fluorinated α-Al2O3(0001), with 15.3 F per nm², ligand transfer F* + Hacac → acac* + HF, which hands acac to a top Al atom (originally bonded to 3 O and 3 F), 1.37 nm² cell | RPBE//r2SCAN+rVV10 (remark: r2SCAN+rVV10 missed its lab check on barriers; a higher saddle may lie on the way; a lower path may exist; a surface atom is also pulled from its site; the product has a lower form; the saddle may be that of another motion) | overall barrier (largest rise from any state to a later one, desorption included): 2.31 eV
O migration (inward) at Al₃Ta(110) (Al termination), 1.4 O/nm², most stable surface site → most stable subsurface site within the top 2.15 Å | BEEF-vdW on rescaled rev-vdW-DF2 geometries (remark: not checked against measurements) | overall barrier (without zero-point energy): 2.75 eV
diffusion of subsurface C toward the Si-terminated NiSi₂(111) surface, C coverage 2.0 nm⁻², lowest-energy subsurface site (depth ≤ 2.58 Å) → lowest-energy adsorption site | rev-vdW-DF2 (remark: not checked against measurements) | overall barrier (without zero-point energy): 0.34 eV | zero-point correction to the barrier: -0.02 eV | rate prefactor (300 °C): 5.7e+12 s⁻¹
Mo(110) with 5.4 Cl per nm² on its terrace, etch step *MoOCl + *Cl → MoOCl2(g) (the Mo is an adatom, and takes Cl from the terrace), 1.12 nm² cell | rev-vdW-DF2//r2SCAN+rVV10 (remark: not checked against measurements; the open-shell product is less sure) | overall barrier (largest rise from any state to a later one, desorption included): 4.73 eV
(0001)-oriented LaF₃ surface, ligand transfer F* + Al(CH3)3 → CH3* + AlF(CH3)2, which hands CH3 to a top La atom (originally bonded to 9 F), periodic surface cell, 1.33 nm² in area | r2SCAN+rVV10 (remark: this method missed its lab check on barriers; a higher saddle may lie on the way; a lower path may exist; the ligand ends on another atom) | overall barrier (largest rise from any state to a later one, desorption included): 2.43 eV
bare a-InGaZnO₄, etch step (*Cl)(*O)2ZnCl → the surface without it + ZnCl2(g) (ZnCl2 leaving; once the site has reacted with 2 HCl), periodic surface cell, 1.16 nm² in area | HSE06-D3(BJ)//r2SCAN+rVV10 (remark: not checked against measurements; one patch of a glass that a learned potential made; other bonds change too; the products lie above the transition state; the saddle covers only part of the step) | overall barrier (largest rise from any state to a later one, desorption included): 2.18 eV
outward diffusion of C at the Si-terminated C54-TiSi2(111) surface, axes a < b < c, 1.5 C atoms/nm², from its most stable site up to 2.15 Å deep to that on the surface | r2SCAN+rVV10 on rescaled rev-vdW-DF2 geometries (remark: not checked against measurements; the clean surface is partly reconstructed; a host atom moved far off its site) | overall barrier (without zero-point energy): 0.66 eV
hydroxylated α-quartz SiO₂(0001) (9.7 geminal silanols/nm²), etch step (*O)Si(OH)3 + H2O(g) + H2O(g) → *OH + H2O(g) + Si(OH)4(g) (H2O breaking the last Si-O back bond, with a second H2O as the proton's relay; once the site has reacted with 1 H2O), simulation box with 1.44 nm² in-plane area | HSE06-D3(BJ)//r2SCAN+rVV10 with a ωB97M-V cluster correction (remark: r2SCAN+rVV10 missed its lab check on barriers; a better way to the gas may need less; a higher saddle may lie on the way) | overall barrier (largest rise from any state to a later one, desorption included): 2.35 eV
Nb(110) with 0.8 Br per nm² on its terrace, etch step *NbBr + *Br → NbBr2(g) (the Nb is an adatom, and takes Br from the terrace), 1.23 nm² cell | rev-vdW-DF2//r2SCAN+rVV10 (remark: not checked against measurements; its electronic state is in doubt; the open-shell product is less sure) | overall barrier (largest rise from any state to a later one, desorption included): 5.77 eV
Rh(111) with 1.0 F per nm² on its terrace, etch step *RhF + *F → RhF2(g) (the Rh is an adatom, and takes F from the terrace), 0.99 nm² cell | rev-vdW-DF2//r2SCAN+rVV10 (remark: not checked against measurements; a higher saddle may lie on the way; its electronic state is in doubt; r2SCAN+rVV10's magnetism here may be an artefact; the open-shell product is less sure) | overall barrier (largest rise from any state to a later one, desorption included): 3.32 eV
outward diffusion of S at the Al-terminated RuAl(100) surface, 1.4 S atoms/nm², from its most stable site 2.15 to 4.3 Å deep to that up to 2.15 Å deep | BEEF-vdW on rescaled rev-vdW-DF2 geometries (remark: not checked against measurements; the saddle leads to a state with a displaced host atom) | overall barrier (without zero-point energy): 0.68 eV
outward migration of oxygen at the Al/Rh-terminated (110) surface of RhAl, θ_O = 5.3 nm⁻² (4 atoms/cell), least-bound atom, IS: lowest minimum at depth 2.15–4.3 Å, FS: lowest subsurface minimum at depth ≤ 2.15 Å, rest of the adlayer still adsorbed | RPBE on rescaled rev-vdW-DF2 geometries (remark: not checked against measurements) | overall barrier (without zero-point energy): 0.22 eV